- Cu(CH3NC(CH3)NCH2) adsorbed on Al/Cu-terminated η2-CuAl(001) (axes b < c < a): rev-vdW-DF2 Cu-N bond length within the adsorbate 1.96 Å